lanthanum magnesium oxide (La2MgO4) (I4/mmm); r2SCAN; percent change in lattice parameter a per 1% change in volume: 0.38; percent change in lattice parameter c per 1% change in volume: 0.24